Relaxed structures from a DFT study of the reaction Si2H6(g) → SiH3* + SiH3* (dissociative adsorption; SiH3 goes to the C atom and SiH3 to the Si atom) at an atom of a step's edge and the lower terrace's nearest (bare Si and bare C) on otherwise H-covered 4H-SiC(000-1) with bilayer steps

They can include metastable forms and reference structures, such as a clean host or a free molecule. Learned potentials proposed many of the starting structures, and made any amorphous part.

A slab (C80H76Si82), relaxed in r2SCAN+rVV10 with the first 96 atoms held:
238
Lattice="12.2996 0 0 0 21.3035 0 0 0 25" pbc="T T F"
H 0 0 6
H 3.075 0 6
H 6.15 0 6
H 9.225 0 6
H 1.537 2.663 6
H 4.612 2.663 6
H 7.687 2.663 6
H 10.762 2.663 6
H 0 5.326 6
H 3.075 5.326 6
H 6.15 5.326 6
H 9.225 5.326 6
H 1.537 7.989 6
H 4.612 7.989 6
H 7.687 7.989 6
H 10.762 7.989 6
H 0 10.652 6
H 3.075 10.652 6
H 6.15 10.652 6
H 9.225 10.652 6
H 1.537 13.315 6
H 4.612 13.315 6
H 7.687 13.315 6
H 10.762 13.315 6
H 0 15.978 6
H 3.075 15.978 6
H 6.15 15.978 6
H 9.225 15.978 6
H 1.537 18.641 6
H 4.612 18.641 6
H 7.687 18.641 6
H 10.762 18.641 6
Si 0 0 7.49
Si 3.075 0 7.49
Si 6.15 0 7.49
Si 9.225 0 7.49
Si 1.537 2.663 7.49
Si 4.612 2.663 7.49
Si 7.687 2.663 7.49
Si 10.762 2.663 7.49
Si 0 5.326 7.49
Si 3.075 5.326 7.49
Si 6.15 5.326 7.49
Si 9.225 5.326 7.49
Si 1.537 7.989 7.49
Si 4.612 7.989 7.49
Si 7.687 7.989 7.49
Si 10.762 7.989 7.49
Si 0 10.652 7.49
Si 3.075 10.652 7.49
Si 6.15 10.652 7.49
Si 9.225 10.652 7.49
Si 1.537 13.315 7.49
Si 4.612 13.315 7.49
Si 7.687 13.315 7.49
Si 10.762 13.315 7.49
Si 0 15.978 7.49
Si 3.075 15.978 7.49
Si 6.15 15.978 7.49
Si 9.225 15.978 7.49
Si 1.537 18.641 7.49
Si 4.612 18.641 7.49
Si 7.687 18.641 7.49
Si 10.762 18.641 7.49
C 0 1.775 8.117
C 3.075 1.775 8.117
C 6.15 1.775 8.117
C 9.225 1.775 8.117
C 1.537 4.438 8.117
C 4.612 4.438 8.117
C 7.687 4.438 8.117
C 10.762 4.438 8.117
C 0 7.101 8.117
C 3.075 7.101 8.117
C 6.15 7.101 8.117
C 9.225 7.101 8.117
C 1.537 9.764 8.117
C 4.612 9.764 8.117
C 7.687 9.764 8.117
C 10.762 9.764 8.117
C 0 12.427 8.117
C 3.075 12.427 8.117
C 6.15 12.427 8.117
C 9.225 12.427 8.117
C 1.537 15.09 8.117
C 4.612 15.09 8.117
C 7.687 15.09 8.117
C 10.762 15.09 8.117
C 0 17.753 8.117
C 3.075 17.753 8.117
C 6.15 17.753 8.117
C 9.225 17.753 8.117
C 1.537 20.416 8.117
C 4.612 20.416 8.117
C 7.687 20.416 8.117
C 10.762 20.416 8.117
Si -0.001 1.778 10.003
Si 3.073 1.766 9.988
Si 6.15 1.769 9.993
Si 9.225 1.778 10.003
Si 1.53 4.438 9.993
Si 4.613 4.425 9.997
Si 7.689 4.436 9.995
Si 10.761 4.442 10
Si 3.078 7.094 10.03
Si 6.144 7.095 10.032
Si 9.224 7.107 9.999
Si 12.297 7.107 9.997
Si 1.536 9.766 9.996
Si 4.613 9.766 9.995
Si 7.691 9.768 9.995
Si 10.763 9.766 10
Si 0 12.428 9.997
Si 3.076 12.426 9.999
Si 6.151 12.426 9.999
Si 9.227 12.429 9.997
Si 1.539 15.092 10.008
Si 4.613 15.092 10.008
Si 7.688 15.093 10.008
Si 10.763 15.095 10.007
Si 0.001 17.749 10.013
Si 3.075 17.748 10.013
Si 6.15 17.748 10.013
Si 9.225 17.749 10.013
Si 1.537 20.422 9.986
Si 4.612 20.421 9.986
Si 7.688 20.422 9.986
Si 10.762 20.423 9.986
C 1.537 0.888 10.589
C 4.611 0.887 10.587
C 7.687 0.887 10.589
C 10.762 0.889 10.591
C 3.068 3.538 10.555
C 6.153 3.537 10.571
C 9.224 3.554 10.592
C 12.297 3.553 10.592
C 1.53 6.214 10.578
C 7.691 6.211 10.583
C 10.761 6.218 10.583
C 0.001 8.878 10.632
C 3.076 8.88 10.622
C 6.151 8.883 10.62
C 9.225 8.879 10.632
C 1.537 11.54 10.627
C 4.613 11.534 10.633
C 7.69 11.542 10.626
C 10.763 11.54 10.629
C 0 14.201 10.627
C 3.076 14.198 10.629
C 6.15 14.198 10.629
C 9.226 14.202 10.627
C 0 19.538 10.566
C 3.074 19.537 10.567
C 6.15 19.537 10.567
C 9.225 19.538 10.566
C 4.604 6.188 10.725
C 1.538 16.869 10.663
C 4.613 16.869 10.663
C 7.687 16.87 10.663
C 10.763 16.872 10.662
H 3.061 3.469 11.647
H 1.545 0.888 11.691
H 4.608 0.888 11.688
H 7.682 0.883 11.69
H 10.762 0.883 11.692
H 6.167 3.508 11.668
H 0.001 3.559 11.692
H 9.222 3.559 11.693
H 1.503 6.198 11.675
H 7.714 6.19 11.681
H 10.763 6.205 11.683
H -0.001 19.585 11.66
H 3.075 19.585 11.661
H 6.15 19.585 11.66
H 9.225 19.585 11.66
Si 0.002 8.891 12.514
Si 3.036 8.894 12.498
Si 6.208 8.905 12.494
Si 9.229 8.896 12.515
Si 1.532 11.546 12.517
Si 4.616 11.504 12.525
Si 10.765 11.537 12.52
Si 7.701 11.555 12.516
Si -0.001 14.194 12.515
Si 3.081 14.18 12.517
Si 6.148 14.182 12.517
Si 9.231 14.197 12.515
Si 4.658 5.806 12.604
Si 1.541 16.852 12.564
Si 4.613 16.852 12.564
Si 7.687 16.853 12.564
Si 10.764 16.864 12.563
H 5.927 5.088 12.912
H 2.806 7.504 12.977
H 6.47 7.529 12.968
H 0.017 7.493 13.05
H 9.21 7.5 13.054
C 4.619 9.689 13.121
C 1.525 9.785 13.115
C 7.713 9.801 13.114
C 10.767 9.758 13.12
C 3.082 12.401 13.117
C 6.148 12.404 13.116
C 9.235 12.43 13.114
C 12.298 12.425 13.115
C 1.542 15.059 13.114
C 4.614 15.061 13.115
C 7.686 15.06 13.114
C 10.765 15.075 13.113
C 0.005 17.616 13.311
C 3.077 17.611 13.312
C 6.15 17.612 13.312
C 9.224 17.616 13.311
H 0.015 18.706 13.304
H 3.078 18.702 13.304
H 6.149 18.702 13.303
H 9.216 18.706 13.304
H 1.621 4.708 13.372
H 4.679 6.914 13.566
H 3.318 3.078 13.791
Si 3.043 4.545 13.777
H 4.62 9.703 14.221
H 1.536 9.772 14.214
H 7.696 9.783 14.212
H 10.766 9.757 14.219
H 0.001 12.428 14.215
H 3.073 12.41 14.218
H 6.157 12.412 14.217
H 9.229 12.431 14.215
H 1.539 15.047 14.215
H 4.614 15.048 14.216
H 7.689 15.048 14.215
H 10.764 15.059 14.214
H 0.002 17.312 14.367
H 3.077 17.308 14.368
H 6.15 17.309 14.368
H 9.226 17.312 14.367
H 3.162 5.018 15.185

A slab (C80H76Si82), relaxed in r2SCAN+rVV10 with the first 96 atoms held:
238
Lattice="12.2996 0 0 0 21.3035 0 0 0 25" pbc="T T F"
H 0 0 6
H 3.075 0 6
H 6.15 0 6
H 9.225 0 6
H 1.537 2.663 6
H 4.612 2.663 6
H 7.687 2.663 6
H 10.762 2.663 6
H 0 5.326 6
H 3.075 5.326 6
H 6.15 5.326 6
H 9.225 5.326 6
H 1.537 7.989 6
H 4.612 7.989 6
H 7.687 7.989 6
H 10.762 7.989 6
H 0 10.652 6
H 3.075 10.652 6
H 6.15 10.652 6
H 9.225 10.652 6
H 1.537 13.315 6
H 4.612 13.315 6
H 7.687 13.315 6
H 10.762 13.315 6
H 0 15.978 6
H 3.075 15.978 6
H 6.15 15.978 6
H 9.225 15.978 6
H 1.537 18.641 6
H 4.612 18.641 6
H 7.687 18.641 6
H 10.762 18.641 6
Si 0 0 7.49
Si 3.075 0 7.49
Si 6.15 0 7.49
Si 9.225 0 7.49
Si 1.537 2.663 7.49
Si 4.612 2.663 7.49
Si 7.687 2.663 7.49
Si 10.762 2.663 7.49
Si 0 5.326 7.49
Si 3.075 5.326 7.49
Si 6.15 5.326 7.49
Si 9.225 5.326 7.49
Si 1.537 7.989 7.49
Si 4.612 7.989 7.49
Si 7.687 7.989 7.49
Si 10.762 7.989 7.49
Si 0 10.652 7.49
Si 3.075 10.652 7.49
Si 6.15 10.652 7.49
Si 9.225 10.652 7.49
Si 1.537 13.315 7.49
Si 4.612 13.315 7.49
Si 7.687 13.315 7.49
Si 10.762 13.315 7.49
Si 0 15.978 7.49
Si 3.075 15.978 7.49
Si 6.15 15.978 7.49
Si 9.225 15.978 7.49
Si 1.537 18.641 7.49
Si 4.612 18.641 7.49
Si 7.687 18.641 7.49
Si 10.762 18.641 7.49
C 0 1.775 8.117
C 3.075 1.775 8.117
C 6.15 1.775 8.117
C 9.225 1.775 8.117
C 1.537 4.438 8.117
C 4.612 4.438 8.117
C 7.687 4.438 8.117
C 10.762 4.438 8.117
C 0 7.101 8.117
C 3.075 7.101 8.117
C 6.15 7.101 8.117
C 9.225 7.101 8.117
C 1.537 9.764 8.117
C 4.612 9.764 8.117
C 7.687 9.764 8.117
C 10.762 9.764 8.117
C 0 12.427 8.117
C 3.075 12.427 8.117
C 6.15 12.427 8.117
C 9.225 12.427 8.117
C 1.537 15.09 8.117
C 4.612 15.09 8.117
C 7.687 15.09 8.117
C 10.762 15.09 8.117
C 0 17.753 8.117
C 3.075 17.753 8.117
C 6.15 17.753 8.117
C 9.225 17.753 8.117
C 1.537 20.416 8.117
C 4.612 20.416 8.117
C 7.687 20.416 8.117
C 10.762 20.416 8.117
Si 3.069 1.768 9.99
Si 6.151 1.768 9.991
Si 9.224 1.779 10.003
Si 12.298 1.778 10.003
Si 1.529 4.435 9.988
Si 4.609 4.418 10.002
Si 7.691 4.438 9.993
Si 10.761 4.442 9.999
Si 0.004 7.105 10.002
Si 3.092 7.089 10.046
Si 6.149 7.095 10.029
Si 9.23 7.108 9.995
Si 1.535 9.766 9.994
Si 4.612 9.77 9.993
Si 7.688 9.766 9.996
Si 10.762 9.765 10
Si 3.073 12.429 9.997
Si 6.149 12.429 9.997
Si 9.224 12.427 9.998
Si 12.298 12.428 9.998
Si 1.536 15.094 10.007
Si 4.611 15.094 10.008
Si 7.687 15.093 10.008
Si 10.761 15.093 10.007
Si 3.074 17.749 10.013
Si 6.149 17.749 10.013
Si 9.224 17.749 10.013
Si 12.298 17.749 10.013
Si 1.535 20.421 9.986
Si 4.611 20.422 9.986
Si 7.688 20.421 9.986
Si 10.761 20.423 9.986
C 1.534 0.885 10.589
C 4.61 0.889 10.586
C 7.687 0.886 10.589
C 10.761 0.888 10.591
C 3.054 3.536 10.555
C 6.159 3.535 10.567
C 9.225 3.554 10.592
C 12.295 3.554 10.59
C 1.538 6.208 10.591
C 7.701 6.218 10.575
C 10.765 6.219 10.583
C 0.001 8.878 10.632
C 3.077 8.883 10.619
C 6.147 8.881 10.625
C 9.223 8.878 10.631
C 1.536 11.54 10.628
C 4.611 11.541 10.626
C 7.686 11.539 10.628
C 10.761 11.538 10.63
C 3.073 14.201 10.628
C 6.149 14.2 10.628
C 9.224 14.2 10.628
C 12.298 14.2 10.628
C 3.074 19.538 10.566
C 6.149 19.538 10.567
C 9.225 19.537 10.566
C 12.298 19.537 10.566
C 4.63 6.181 10.738
C 1.536 16.871 10.662
C 4.611 16.871 10.663
C 7.686 16.87 10.663
C 10.761 16.87 10.662
H 3.023 3.51 11.649
H 1.541 0.882 11.69
H 4.611 0.89 11.688
H 7.681 0.883 11.69
H 10.761 0.883 11.692
H 6.181 3.493 11.662
H 0 3.56 11.691
H 9.221 3.56 11.693
H 1.517 6.179 11.691
H 7.733 6.204 11.672
H 10.761 6.205 11.683
H -0.001 19.585 11.66
H 3.074 19.585 11.66
H 6.15 19.585 11.66
H 9.225 19.585 11.66
Si 3.047 8.927 12.49
Si 6.153 8.92 12.5
Si 9.219 8.884 12.513
Si 12.296 8.887 12.514
Si 1.527 11.547 12.518
Si 4.606 11.537 12.515
Si 7.688 11.541 12.518
Si 10.758 11.531 12.52
Si 3.072 14.19 12.516
Si 6.147 14.187 12.516
Si 9.224 14.19 12.516
Si 12.294 14.192 12.516
Si 4.861 5.643 12.581
Si 1.535 16.856 12.564
Si 4.611 16.856 12.563
Si 7.685 16.855 12.564
Si 10.76 16.859 12.563
H 4.323 4.257 12.719
H 6.295 5.398 12.872
H 0.014 7.49 13.048
H 2.933 7.528 12.97
H 6.207 7.535 13.035
H 9.207 7.485 13.046
C 1.521 9.78 13.117
C 4.6 9.754 13.113
C 7.69 9.769 13.118
C 10.756 9.751 13.121
C 3.07 12.417 13.114
C 6.145 12.412 13.114
C 9.224 12.417 13.116
C 12.29 12.421 13.116
C 1.534 15.065 13.114
C 4.61 15.064 13.114
C 7.685 15.062 13.114
C 10.759 15.069 13.114
C 3.073 17.614 13.312
C 6.148 17.613 13.312
C 9.222 17.615 13.312
C 12.298 17.616 13.311
H 0 18.706 13.304
H 3.073 18.704 13.304
H 6.148 18.704 13.304
H 9.218 18.706 13.304
H 1.54 9.767 14.216
H 4.6 9.761 14.21
H 7.681 9.762 14.217
H 10.758 9.75 14.22
H 3.071 12.421 14.215
H 6.145 12.417 14.215
H 9.222 12.422 14.217
H 12.295 12.425 14.216
H 7.685 15.05 14.215
H 1.534 15.051 14.215
H 4.61 15.051 14.215
H 10.76 15.054 14.215
H 3.073 17.31 14.367
H 6.148 17.31 14.368
H 9.223 17.312 14.367
H 12.297 17.312 14.367
Si 4.009 6.292 14.653
H 2.556 5.991 14.772
H 4.24 7.673 15.149
H 4.716 5.368 15.595

A slab (C80H76Si82), relaxed in r2SCAN+rVV10 with the first 96 atoms held:
238
Lattice="12.2996 0 0 0 21.3035 0 0 0 25" pbc="T T F"
H 0 0 6
H 3.075 0 6
H 6.15 0 6
H 9.225 0 6
H 1.537 2.663 6
H 4.612 2.663 6
H 7.687 2.663 6
H 10.762 2.663 6
H 0 5.326 6
H 3.075 5.326 6
H 6.15 5.326 6
H 9.225 5.326 6
H 1.537 7.989 6
H 4.612 7.989 6
H 7.687 7.989 6
H 10.762 7.989 6
H 0 10.652 6
H 3.075 10.652 6
H 6.15 10.652 6
H 9.225 10.652 6
H 1.537 13.315 6
H 4.612 13.315 6
H 7.687 13.315 6
H 10.762 13.315 6
H 0 15.978 6
H 3.075 15.978 6
H 6.15 15.978 6
H 9.225 15.978 6
H 1.537 18.641 6
H 4.612 18.641 6
H 7.687 18.641 6
H 10.762 18.641 6
Si 0 0 7.49
Si 3.075 0 7.49
Si 6.15 0 7.49
Si 9.225 0 7.49
Si 1.537 2.663 7.49
Si 4.612 2.663 7.49
Si 7.687 2.663 7.49
Si 10.762 2.663 7.49
Si 0 5.326 7.49
Si 3.075 5.326 7.49
Si 6.15 5.326 7.49
Si 9.225 5.326 7.49
Si 1.537 7.989 7.49
Si 4.612 7.989 7.49
Si 7.687 7.989 7.49
Si 10.762 7.989 7.49
Si 0 10.652 7.49
Si 3.075 10.652 7.49
Si 6.15 10.652 7.49
Si 9.225 10.652 7.49
Si 1.537 13.315 7.49
Si 4.612 13.315 7.49
Si 7.687 13.315 7.49
Si 10.762 13.315 7.49
Si 0 15.978 7.49
Si 3.075 15.978 7.49
Si 6.15 15.978 7.49
Si 9.225 15.978 7.49
Si 1.537 18.641 7.49
Si 4.612 18.641 7.49
Si 7.687 18.641 7.49
Si 10.762 18.641 7.49
C 0 1.775 8.117
C 3.075 1.775 8.117
C 6.15 1.775 8.117
C 9.225 1.775 8.117
C 1.537 4.438 8.117
C 4.612 4.438 8.117
C 7.687 4.438 8.117
C 10.762 4.438 8.117
C 0 7.101 8.117
C 3.075 7.101 8.117
C 6.15 7.101 8.117
C 9.225 7.101 8.117
C 1.537 9.764 8.117
C 4.612 9.764 8.117
C 7.687 9.764 8.117
C 10.762 9.764 8.117
C 0 12.427 8.117
C 3.075 12.427 8.117
C 6.15 12.427 8.117
C 9.225 12.427 8.117
C 1.537 15.09 8.117
C 4.612 15.09 8.117
C 7.687 15.09 8.117
C 10.762 15.09 8.117
C 0 17.753 8.117
C 3.075 17.753 8.117
C 6.15 17.753 8.117
C 9.225 17.753 8.117
C 1.537 20.416 8.117
C 4.612 20.416 8.117
C 7.687 20.416 8.117
C 10.762 20.416 8.117
Si 0.001 1.779 10.003
Si 3.073 1.768 9.991
Si 6.155 1.768 9.99
Si 9.226 1.778 10.003
Si 1.533 4.438 9.993
Si 4.616 4.417 10.001
Si 7.695 4.436 9.988
Si 10.763 4.442 9.999
Si 3.076 7.094 10.029
Si 6.133 7.089 10.046
Si 9.221 7.105 10.002
Si 12.294 7.108 9.995
Si 1.537 9.765 9.997
Si 4.612 9.77 9.993
Si 7.69 9.766 9.994
Si 10.762 9.765 10
Si 0.001 12.427 9.998
Si 3.075 12.429 9.997
Si 6.152 12.429 9.997
Si 9.227 12.428 9.998
Si 1.538 15.093 10.008
Si 4.613 15.094 10.008
Si 7.689 15.094 10.007
Si 10.763 15.093 10.007
Si 0.001 17.749 10.013
Si 3.076 17.749 10.013
Si 6.151 17.749 10.013
Si 9.226 17.749 10.013
Si 1.537 20.421 9.986
Si 4.613 20.422 9.986
Si 7.689 20.421 9.986
Si 10.763 20.423 9.986
C 1.537 0.886 10.589
C 4.614 0.889 10.587
C 7.69 0.885 10.589
C 10.763 0.889 10.591
C 3.064 3.535 10.566
C 6.171 3.536 10.555
C -0.001 3.554 10.592
C 9.228 3.554 10.59
C 1.524 6.217 10.575
C 7.686 6.209 10.591
C 10.759 6.219 10.583
C 0.001 8.878 10.631
C 3.078 8.881 10.626
C 6.148 8.884 10.618
C 9.224 8.878 10.632
C 1.539 11.539 10.628
C 4.614 11.541 10.627
C 7.689 11.54 10.628
C 10.763 11.538 10.63
C 0.001 14.2 10.628
C 3.076 14.2 10.628
C 6.151 14.201 10.628
C 9.226 14.201 10.627
C 0 19.537 10.566
C 3.075 19.538 10.567
C 6.151 19.538 10.566
C 9.226 19.537 10.566
C 4.595 6.179 10.737
C 1.538 16.87 10.663
C 4.613 16.871 10.663
C 7.689 16.871 10.663
C 10.763 16.87 10.662
H 6.203 3.509 11.649
H 1.543 0.883 11.69
H 4.614 0.89 11.688
H 7.683 0.882 11.69
H 10.763 0.883 11.692
H 3.042 3.493 11.661
H 0.004 3.56 11.693
H 9.223 3.561 11.692
H 1.492 6.202 11.672
H 7.708 6.179 11.691
H 10.763 6.205 11.683
H 0 19.585 11.66
H 3.075 19.585 11.66
H 6.151 19.585 11.66
H 9.226 19.585 11.66
Si 0.006 8.884 12.513
Si 3.074 8.921 12.502
Si 6.177 8.93 12.488
Si 9.228 8.887 12.514
Si 1.537 11.541 12.518
Si 4.619 11.538 12.515
Si 7.698 11.547 12.518
Si 10.766 11.531 12.52
Si 0.001 14.19 12.516
Si 3.078 14.188 12.516
Si 6.153 14.191 12.516
Si 9.23 14.192 12.516
Si 4.367 5.636 12.579
Si 1.54 16.855 12.564
Si 4.614 16.856 12.563
Si 7.69 16.857 12.563
Si 10.765 16.859 12.563
H 4.872 4.237 12.704
H 2.932 5.421 12.891
H 0.018 7.485 13.046
H 3.025 7.538 13.042
H 6.291 7.53 12.962
H 9.211 7.49 13.048
C 1.536 9.769 13.118
C 4.626 9.756 13.113
C 7.704 9.78 13.117
C 10.768 9.75 13.12
C 0.001 12.417 13.116
C 3.08 12.413 13.115
C 6.155 12.418 13.114
C 9.234 12.421 13.116
C 1.54 15.063 13.114
C 4.615 15.065 13.114
C 7.691 15.065 13.114
C 10.766 15.069 13.114
C 0.003 17.615 13.311
C 3.077 17.613 13.312
C 6.152 17.614 13.312
C 9.227 17.616 13.311
H 0.007 18.706 13.304
H 3.076 18.704 13.304
H 6.152 18.704 13.304
H 9.226 18.707 13.304
H 10.767 9.75 14.22
H 1.544 9.762 14.217
H 4.628 9.76 14.211
H 7.684 9.767 14.215
H 0.003 12.422 14.217
H 3.079 12.418 14.215
H 6.154 12.422 14.215
H 9.23 12.425 14.216
H 1.539 15.05 14.215
H 4.615 15.051 14.215
H 7.691 15.052 14.214
H 10.765 15.054 14.215
H 0.002 17.312 14.367
H 3.077 17.31 14.368
H 6.152 17.31 14.367
H 9.227 17.312 14.367
Si 5.299 6.259 14.624
H 6.756 5.956 14.67
H 5.087 7.632 15.151
H 4.638 5.318 15.583

A slab (C80H76Si82), relaxed in r2SCAN+rVV10 with the first 96 atoms held:
238
Lattice="12.2996 0 0 0 21.3035 0 0 0 25" pbc="T T F"
H 0 0 6
H 3.075 0 6
H 6.15 0 6
H 9.225 0 6
H 1.537 2.663 6
H 4.612 2.663 6
H 7.687 2.663 6
H 10.762 2.663 6
H 0 5.326 6
H 3.075 5.326 6
H 6.15 5.326 6
H 9.225 5.326 6
H 1.537 7.989 6
H 4.612 7.989 6
H 7.687 7.989 6
H 10.762 7.989 6
H 0 10.652 6
H 3.075 10.652 6
H 6.15 10.652 6
H 9.225 10.652 6
H 1.537 13.315 6
H 4.612 13.315 6
H 7.687 13.315 6
H 10.762 13.315 6
H 0 15.978 6
H 3.075 15.978 6
H 6.15 15.978 6
H 9.225 15.978 6
H 1.537 18.641 6
H 4.612 18.641 6
H 7.687 18.641 6
H 10.762 18.641 6
Si 0 0 7.49
Si 3.075 0 7.49
Si 6.15 0 7.49
Si 9.225 0 7.49
Si 1.537 2.663 7.49
Si 4.612 2.663 7.49
Si 7.687 2.663 7.49
Si 10.762 2.663 7.49
Si 0 5.326 7.49
Si 3.075 5.326 7.49
Si 6.15 5.326 7.49
Si 9.225 5.326 7.49
Si 1.537 7.989 7.49
Si 4.612 7.989 7.49
Si 7.687 7.989 7.49
Si 10.762 7.989 7.49
Si 0 10.652 7.49
Si 3.075 10.652 7.49
Si 6.15 10.652 7.49
Si 9.225 10.652 7.49
Si 1.537 13.315 7.49
Si 4.612 13.315 7.49
Si 7.687 13.315 7.49
Si 10.762 13.315 7.49
Si 0 15.978 7.49
Si 3.075 15.978 7.49
Si 6.15 15.978 7.49
Si 9.225 15.978 7.49
Si 1.537 18.641 7.49
Si 4.612 18.641 7.49
Si 7.687 18.641 7.49
Si 10.762 18.641 7.49
C 0 1.775 8.117
C 3.075 1.775 8.117
C 6.15 1.775 8.117
C 9.225 1.775 8.117
C 1.537 4.438 8.117
C 4.612 4.438 8.117
C 7.687 4.438 8.117
C 10.762 4.438 8.117
C 0 7.101 8.117
C 3.075 7.101 8.117
C 6.15 7.101 8.117
C 9.225 7.101 8.117
C 1.537 9.764 8.117
C 4.612 9.764 8.117
C 7.687 9.764 8.117
C 10.762 9.764 8.117
C 0 12.427 8.117
C 3.075 12.427 8.117
C 6.15 12.427 8.117
C 9.225 12.427 8.117
C 1.537 15.09 8.117
C 4.612 15.09 8.117
C 7.687 15.09 8.117
C 10.762 15.09 8.117
C 0 17.753 8.117
C 3.075 17.753 8.117
C 6.15 17.753 8.117
C 9.225 17.753 8.117
C 1.537 20.416 8.117
C 4.612 20.416 8.117
C 7.687 20.416 8.117
C 10.762 20.416 8.117
Si 0 1.779 10.002
Si 3.075 1.779 10.003
Si 6.15 1.778 10.001
Si 9.224 1.78 10.003
Si 1.539 4.442 9.999
Si 4.614 4.438 10.016
Si 7.687 4.443 10
Si 10.762 4.441 9.999
Si -0.001 7.103 10
Si 3.066 7.111 10.012
Si 6.16 7.113 10.011
Si 9.227 7.104 9.998
Si 1.535 9.762 10
Si 4.607 9.764 9.995
Si 7.692 9.765 9.996
Si 10.762 9.76 10
Si -0.001 12.422 9.999
Si 3.073 12.422 9.999
Si 6.149 12.42 9.998
Si 9.225 12.422 9.999
Si 1.536 15.088 10.008
Si 4.612 15.087 10.008
Si 7.687 15.087 10.008
Si 10.762 15.088 10.008
Si -0.001 17.746 10.015
Si 3.075 17.746 10.014
Si 6.149 17.746 10.014
Si 9.224 17.746 10.015
Si 1.537 20.422 9.986
Si 4.612 20.422 9.986
Si 7.687 20.422 9.986
Si 10.762 20.422 9.986
C 4.616 6.229 10.459
C 1.538 0.889 10.591
C 4.613 0.889 10.59
C 7.687 0.888 10.59
C 10.762 0.889 10.591
C 0 3.555 10.591
C 3.073 3.554 10.598
C 6.154 3.551 10.595
C 9.225 3.556 10.592
C 1.534 6.216 10.587
C 7.692 6.22 10.584
C 10.762 6.216 10.582
C -0.001 8.874 10.632
C 3.072 8.88 10.633
C 6.151 8.889 10.617
C 9.225 8.873 10.631
C 1.535 11.533 10.631
C 4.61 11.533 10.63
C 7.688 11.533 10.631
C 10.761 11.532 10.631
C -0.001 14.193 10.629
C 3.074 14.193 10.629
C 6.149 14.192 10.629
C 9.224 14.193 10.629
C 0 19.536 10.568
C 3.075 19.536 10.568
C 6.15 19.536 10.568
C 9.225 19.536 10.568
C 1.537 16.865 10.664
C 4.612 16.864 10.664
C 7.687 16.864 10.664
C 10.762 16.865 10.664
H 1.538 0.884 11.692
H 4.614 0.885 11.692
H 7.686 0.884 11.692
H 10.762 0.884 11.692
H 6.162 3.544 11.695
H 0 3.559 11.692
H 3.067 3.553 11.699
H 9.223 3.56 11.693
H 1.53 6.197 11.686
H 7.693 6.209 11.684
H 10.762 6.2 11.681
H 0 19.583 11.662
H 3.075 19.583 11.661
H 6.15 19.583 11.661
H 9.225 19.583 11.662
Si 3.067 8.855 12.512
Si 6.135 8.871 12.489
Si 9.226 8.855 12.512
Si 12.297 8.864 12.513
Si 1.535 11.511 12.521
Si 4.609 11.511 12.517
Si 7.682 11.505 12.519
Si 10.76 11.51 12.521
Si 3.073 14.169 12.517
Si 6.148 14.166 12.517
Si 9.222 14.166 12.517
Si 12.298 14.168 12.517
Si 1.536 16.839 12.565
Si 4.611 16.837 12.565
Si 7.686 16.837 12.565
Si 10.76 16.837 12.565
H 3.067 7.448 13.015
H 9.236 7.452 13.032
H 12.295 7.461 13.035
H 4.759 5.305 13.145
C 1.534 9.73 13.122
C 4.601 9.724 13.125
C 7.683 9.711 13.124
C 10.758 9.73 13.121
C 3.072 12.392 13.118
C 6.147 12.387 13.118
C 9.22 12.388 13.118
C 12.297 12.392 13.117
C 1.536 15.045 13.115
C 4.611 15.043 13.115
C 7.685 15.043 13.115
C 10.759 15.043 13.115
C 3.074 17.594 13.314
C 6.149 17.594 13.314
C 9.223 17.594 13.314
C 12.298 17.594 13.314
H 3.075 18.685 13.302
H 6.149 18.685 13.302
H 9.222 18.684 13.302
H 12.296 18.685 13.302
H 7.12 5.193 13.691
Si 5.744 5.215 14.249
H 1.535 9.731 14.222
H 4.61 9.735 14.223
H 7.677 9.718 14.222
H 10.759 9.732 14.22
H 3.075 12.4 14.218
H 6.146 12.397 14.218
H 9.221 12.397 14.219
H 12.297 12.401 14.218
H 1.536 15.034 14.216
H 4.611 15.033 14.216
H 7.685 15.032 14.216
H 10.76 15.032 14.216
H 3.074 17.294 14.371
H 6.149 17.294 14.371
H 9.223 17.294 14.371
H 12.298 17.294 14.371
H 5.534 3.919 14.958
H 4.174 7.629 15.639
H 6.556 8.002 15.633
Si 5.497 6.97 15.781
H 5.587 6.44 17.17
